Calculated properties

low-density non-crystalline InGaZnO$_{4}$ (mass density 5.53 g/cm³), O atom (bonded to 1 In, 1 Ga and 1 Zn; 3.20 Å from the defect) at an O vacancy holding one H (charge +1; as H on metal; the missing O was bonded to 1 In, 1 Ga and 1 Zn; nearest metals Zn at 1.9 Å, In at 2.1 Å, Ga at 2.7 Å, Zn at 3.4 Å and Zn at 3.4 Å) by r2SCAN (remark: such values missed their lab check; a learned potential made the glass; includes a lasting rearrangement of the glass) => quadrupole coupling C_Q of ¹⁷O 5.56 MHz, field-gradient asymmetry η 0.64